Simulation summary

- SnSrB2S6 (space group R-3, rhombohedral): r2SCAN root-mean-square displacement of Sr along one axis at 0 K 0.049 Å, root-mean-square displacement of Sn along one axis at 0 K 0.039 Å, root-mean-square displacement of B along one axis at 0 K 0.062 Å, root-mean-square displacement of S along one axis at 0 K 0.060 Å
- Mn3SiO4F2 (space group Pnma, orthorhombic): r2SCAN+U root-mean-square displacement of Mn along one axis at 0 K 0.044 Å, root-mean-square displacement of Si along one axis at 0 K 0.042 Å, root-mean-square displacement of O along one axis at 0 K 0.057 Å, root-mean-square displacement of F along one axis at 0 K 0.066 Å
- potassium silver carbonate (KAgCO3) (space group Ibca, orthorhombic): r2SCAN root-mean-square displacement of K along one axis at 0 K 0.059 Å, root-mean-square displacement of Ag along one axis at 0 K 0.046 Å, root-mean-square displacement of C along one axis at 0 K 0.056 Å, root-mean-square displacement of O along one axis at 0 K 0.067 Å
- LaGeSbO6 (space group P312): r2SCAN root-mean-square displacement of La along one axis at 0 K 0.035 Å, root-mean-square displacement of Ge along one axis at 0 K 0.034 Å, root-mean-square displacement of Sb along one axis at 0 K 0.030 Å, root-mean-square displacement of O along one axis at 0 K 0.055 Å